Calculations on an O atom (bonded to 4 Zn at 1.92 to 2.18 Å) in amorphous In-Zn mixed oxide with a molar In-to-Zn ratio of 1:5 (quenched, defect-free, sample ID 5) with HSE06 on r2SCAN geometries (remark: such values missed their lab check; a learned potential made the glass) yield a NQCC C_Q for ¹⁷O of 5.30 MHz.
With r2SCAN+rVV10//rev-vdW-DF2, we obtain for the reaction C2H2* → 2 CH* on Al-terminated θ-CuAl2(001) precovered with 5.5 N per nm² (1.46 nm² cell) (remark: the same calculation in rev-vdW-DF2 missed its lab check on clean surfaces' barriers; the surface itself rearranges; the layer rearranges into a higher form than its reference, and a lower one may exist; an adsorbed state may be short-lived; the barrier may be too high, as the path starts above the reactants' lowest state) a barrier height from the adsorbed reactant to the transition state of 1.01 eV.
With r2SCAN-D4/SMD//B3LYP-D4, we obtain for the aqueous cleavage of the Ga-N bond of GaCl2(H2O)-NHGa(OH)2(H2O) (a cluster model of GaN) by HF with H3O⁺ (3 further explicit waters, etchant at 1 mol/L, its parts already together, a path on which the metal first binds the new group) (remark: this method missed its lab check; the change with temperature is unreliable; the metal has fewer neighbors than in many solids, so may react far more easily than its film; the metal may hold too few waters; ωB97M-V's barriers on metals are below measured ones; forms with a further bridge, which can be much lower, were left out) a log10 of the per-bond transition state theory rate in s⁻¹ at 80 °C with 1 M preformed etchant complex of 3.4.
Calculations on Be_Al at the (111) intrinsic stacking fault in aluminum nitride AlN in F-43m, No. 216 (net charge -1, measured from its energy in the bulk on whichever side of the polar fault is lower in energy) with PBEsol on rescaled r2SCAN geometries (VASP) (remark: not checked against measurements; uncertain by about 0.02 eV from the potential step across the fault) yield a site energy at 0.3 Å from the fault center toward the cation face (hexagonal stacking) of 0.233 eV, a site energy E_site in hexagonal (ABA) stacking at a distance of 2.2 Å from the central plane of the fault in the anion-face direction of 0.024 eV and a site energy E_site in cubic (ABC) stacking at a distance of 4.7 Å from the central plane of the fault in the anion-face direction of 0.007 eV.
With PBEsol on HSE06 geometries, we obtain for an O vacancy with added 2 F (charge 0; 0.7 Å into the orthorhombic Hf0.5Zr0.5O2 from the interface; nearest its centre are F at 0.9 Å, F at 1.4 Å and Zr at 1.8 Å) in a stack of Hf0.5Zr0.5O2 (orthorhombic, (100) orientation) on SiO2 (amorphous) (remark: atoms' shifts narrowly missed their lab check; one small model of the interface; the alloy is an ordered stand-in) a defect-induced ΔEB(O 1s) (initial state, one atom 2.9 Å from the defect center, higher of 2 distinct values there) of 0.01 eV, an initial-state O 1s XPS shift produced by the defect at a single atomic site 3.0 Å from its center of 0.22 eV, an initial-state O 1s XPS shift produced by the defect at a single atomic site 3.1 Å from its center of 0.36 eV, a defect-induced O 1s core-level binding energy shift (initial-state approximation, mean of 3 atoms at 3.3 Å from the defect centre, lower-valued of 2 groups there) of -0.05 eV, a defect-induced ΔEB(O 1s) (initial state, one atom 3.3 Å from the defect center, higher of 2 distinct values there) of 0.03 eV and a change in Si 2p binding energy on introducing the defect (initial-state model, single atom, lower in value of 2 kinds of site 3.4 Å from the defect centre) of -0.31 eV.
Calculations on a top Ge atom (originally bonded to 5 O) carrying 1 hfac (the surface has 1 H on its O atoms) on (110) face of rutile GeO2 without adsorbates (simulation cell with a 1.43 nm² cross-section parallel to the surface) with r2SCAN+rVV10 (remark: sensitive to the slab's thickness) yield a Bader atomic charge of Ge of 2.61 e, an overall QTAIM (Bader) charge of the ligands of -0.71 e, a displacement of the Ge atom toward the vacuum of 0.17 Å, a shortest bond distance from the Ge atom to the surface of 1.87 Å and a remaining surface coordination of the Ge atom, ligands excluded of 5.
Calculations on the (Fe_i + Au_Si) complex in Si-I (charge -1, spin 2, about Cs symmetry, nucleus: Si with 4 Si at 2.33 to 2.43 Å and 1 Fe at 2.41 Å, 2.41 Å from the atom with the most spin, mean of 2 alike) with r2SCAN on HSE06 geometries (remark: the ground state is unsure) yield a Voronoi spin population of the atom of 0.066 electrons.
With optB88-vdW//rev-vdW-DF2, we obtain for the SiHCl3* → SiCl3* + H* step on a NiSi(111) slab with Ni/Si termination and 1.9 Me-amd per nm² already adsorbed (1.54 nm² cell, Me-amd: N,N'-dimethylacetamidinate) (remark: the same calculation in rev-vdW-DF2 missed its lab check on clean surfaces' barriers; the layer rearranges into a higher form than its reference, and a lower one may exist; the search may have missed a lower arrangement of the layer; any barrier to entering the layer is left out) an ETS relative to the gas-phase reactant of -0.18 eV.
With PBEsol on HSE06 geometries, we obtain for Zn on La's site in hexagonal La2O3 in P-3m1 (charge -2, spin 1/2, about Cs symmetry, nucleus: La with 7 O at 2.34 to 2.76 Å, 6.16 Å from the atom with the most spin) (remark: this charge is never the stable one) a Voronoi spin population of the atom of 0.004 electrons.
With r2SCAN ΔSCF on r2SCAN+rVV10 geometries, we obtain for a C atom (in C5H7O2; bonded to 3 H and C; one of 2 alike) of reacted acetylacetone (enol) (split into C5H7O2 (on Al) and H (on O)) on clean surface of Al2O3 in the amorphous phase (θ = 0.90 nm⁻²) (remark: not checked against measurements; one small patch, and a learned potential made the glass; other products may be lower) a core-level C 1s binding-energy shift relative to C bonded to 3 H and C in gaseous Hacac, a mean over 2 such atoms of 0.21 eV, an initial-state part of the C 1s shift (relative to C bonded to 3 H and C in gaseous Hacac, a mean over 2 such atoms) of 1.05 eV and a final-state (screening) part of the C 1s shift (relative to C bonded to 3 H and C in gaseous Hacac, a mean over 2 such atoms) of -0.84 eV.
Calculations on SiClCH3 on a C54 TiSi2(131) surface terminated by both Si and Ti atoms (indexed with a < b < c) with rev-vdW-DF2 yield a shortest interfacial Si–Ti bond, adsorbate Si to surface Ti of 2.41 Å, a minimum Si(ads)-Si(surf) bond distance of 2.45 Å, a shortest interfacial Cl–Ti bond, adsorbate Cl to surface Ti of 2.39 Å, a C-H bond length of the adsorbed species of 1.10 Å, a C-Si bond length of the adsorbed species of 1.88 Å and a Si-Cl bond length of the adsorbed species of 2.43 Å.
With harmonic transition-state theory on optB88-vdW//rev-vdW-DF2, we obtain for the reaction Ni(tmeda)Cl2* → Ni(CH3N(CH2)CH2CH2N(CH3)CH3)Cl2* + H* on Al-terminated Ni2Al3(10-11) (tmeda: tetramethylethylenediamine) (remark: the same calculation in rev-vdW-DF2 missed its lab check on barriers; it probably has a faster way to split) a lg(k_fwd/s⁻¹) at 200 °C of -0.3, a lg(k_fwd/s⁻¹) at 300 °C of 2.0, a lg(k_fwd/s⁻¹) at 400 °C of 3.6, a base-10 logarithm of the per-site reverse rate constant in s⁻¹ at 300 °C and unit coverages of -2.0 and a log10 γ at 300 °C, γ = reaction probability per gas-surface collision of 0.0.